crystal	symmetry	case	theory	remark	result
Cd$_{2}$TeSO$_{8}$	P$\bar{4}$m2	P = 0.5 GPa	SOGGA	doubtful: the cell may not be fully relaxed	volume per atom 26.6 Å³ per atom
SrBa$_{3}$Au$_{4}$	P3m1	-	PET-OMAD-S (machine-learned potential)	without LO-TO splitting	highest optical phonon frequency at Γ 120 cm-1
V$_{2}$AlC MAX phase	P6$_{3}$/mmc	ε$_{biax}$ = -0.8% in the (11$\bar{2}$0) plane	PBEsol	-	volume per atom 11.6 Å³ per atom
Ba$_{2}$PbS$_{3}$	P$\bar{3}$m1	P3m1 configuration, 17% heteroatomic pairs	PBEsol	-	formation energy per atom -1.60 eV/atom